Computed values

[RPBE//r²SCAN+rVV10] gaseous GaF2I (remark: only r2SCAN+rVV10 has a lab check's verdict): association energy of two monomers per dimer, negative if bound = -1.05 eV
[HSE06-D3(BJ)//r²SCAN+rVV10] gaseous In(C2H5)3 (remark: only r2SCAN+rVV10 has a lab check's verdict): association energy of two monomers per dimer, negative if bound = -0.47 eV
[ωB97M-V//r²SCAN+rVV10] gaseous AlF2(CH3) (remark: only r2SCAN+rVV10 has a lab check's verdict): association energy of two monomers per dimer, negative if bound = -2.03 eV